Calculated properties

* ordered Ga0.4Al0.6Sb in R3m: DFT (PBEsol) energy of formation -0.12 eV per atom
* BiSb3Se6 in Pmn2_1: PET-OMat-S+D3(BJ) (machine-learned potential) energy of formation -0.30 eV per atom
* TaRu2Al in I-4m2: rev-vdW-DF2 (remark: doubtful: it includes the strain energy of another functional's geometry) energy of formation -0.39 eV per atom
* Pd9InSb2 in P-3m1: HSE06 hybrid DFT energy of formation -0.61 eV per atom